MgRuNiAl(110) surface (#216), 8.4 Å film
functional: DFT-HSE06
remark: doubtful: it includes the strain energy of another functional's geometry
γ_surf: 2.00 J m⁻²

SmTl3 (Pm-3m), (111) surface, 5.5 Å film
functional: DFT-PBEsol
spin polarization around the Fermi energy: 82.33 %
largest atomic spin magnetic moment: 5.801 μ_B

SrZnSbF (P4/nmm), neutral F vacancy, 32-atom cell
functional: r2SCAN+D3(BJ)-ATM
remark: doubtful: the moment doesn't fit the electron count, so bands are partly filled on this k-mesh
cell spin magnetic moment: 0.778 μ_B
largest atomic spin magnetic moment: 0.024 μ_B

Ti10Mn8FeRu (#139)
functional: DFT-PBEsol
net spin moment: 0.23 μB/atom

CoN2O2I (#62), S on the N site (S_N) (site 1 of 2), 1 in 16
functional: r2SCAN+D3(BJ)
cell spin magnetic moment: 1 μ_B
largest atomic spin magnetic moment: 0.162 μ_B

La2Ir5Ni5 (#47), Pt on the Ir site (Pt_Ir) (next to 4 Ir and 4 Ni), 1 in 10
functional: DFT-r2SCAN
substitution energy: -0.42 eV

SrNiCuSi (#187), Au on the Cu site (Au_Cu), 1 in 8
functional: r2SCAN+rVV10
electronic density of states near the Fermi level (within about 0.4 eV): 0.459 states/eV per atom

Ti4Cu3Ag3 (Amm2)
functional: HISS
remark: not the ground state; doubtful
mean atomic volume: 16.2 A^3/atom

InCuGa2O4 (P-6m2), (11-20) surface, 7.5 Å film
functional: MS2
remark: doubtful: it includes the strain energy of another functional's geometry
γ_surf: 1.35 J m⁻²

ordered In0.25Al0.75Sb(11-20) surface (#160), 11.1 Å film
functional: DFT-PBEsol
ionization potential (IP): 4.79 eV

ScInAl2N4 (#25), Pb on the Al site (Pb_Al) (site 1 of 2), 1 in 8
functional: DFT-r2SCAN
computed max. energy gap near E_F: 0.397 eV
computed HOMO-LUMO gap: 0.000 eV

Sn2TiS4TeSe (Cm)
functional: vdW-DF-C09
E_f: -0.70 eV atom⁻¹